Calculated properties

When monoclinic Zr₂W₄Al₃C₃ (C2/c) is calculated with r2SCAN meta-GGA, the occupation n_2p per C atom is 3.2 and the occupied C 2p band center relative to the Fermi level is -5.40 eV.
When hexagonal Sc₃RuGa₃Sn₂ (P6̄2m) is calculated with r2SCAN meta-GGA, the position of the reflectivity dip is 600 nm and the reflectivity at the bottom of the spectral dip is 47 %.
We ran r2SCAN+rVV10 on monoclinic ordered Na₁.₅Li₀.₅UTe₃ (C2/m) and found that its absolute value of the spin moment μ_S at the U site (SOC included) is 2.07 Bohr magnetons.
When orthorhombic Nb₂PdPt₃ (Pmm2) is calculated with r2SCAN meta-GGA, the average interband dielectric loss factor ε″ over the 800–2500 nm band is 24.
We ran r2SCAN+rVV10 on monoclinic ordered Sn₀.₅Ge₀.₅Se (P2₁/m) and found that its shear modulus is 19.5 GPa, its elastic modulus is 47.9 GPa, its Poisson ratio (ν) is 0.23, its ρ is 5.69 g/cm^3, its bulk modulus B is 27.0 GPa and its A^U is 1.8.
When orthorhombic Gd₂GaGe (Amm2) is calculated with r2SCAN meta-GGA, the μ_Ga is -0.04 Bohr magnetons and the μ_Ge is -0.07 Bohr magnetons.
When tetragonal Ta₄VRu₃ (P4/mmm) is calculated with r2SCAN meta-GGA, the resistivity × MFP, worst axis is 17.0 ×10⁻¹⁶ Ω m².
When rhombohedral Na₂TlPuI₆ (R3) is calculated with r2SCAN+U, the absolute value of the spin moment μ_S at the Pu site (SOC included) is 4.77 Bohr magnetons and the total m_s (with SOC) is 4.86 μB per formula unit.